First-principles data

compound & theory & smallest bond length between C of the adsorbate and Cu of the surface [Å] & r(C–C) within the adsorbate [Å] & C-H bond length of the adsorbed species [Å] \\
\hline
adsorbed CH₃C on Cu(111) & rev-vdW-DF2 & 1.92 & 1.49 & 1.10 \\